## lanthanum molybdenum oxide (La6MoO12) in #148, substitutional phosphorus impurity at the oxygen site (P_O) (next to 4 La), 1/24 substitution
r²SCAN+D3(BJ)-ATM results
net magnetic moment of the simulation cell (spin only): 1 μB
maximum local spin moment: 0.577 μB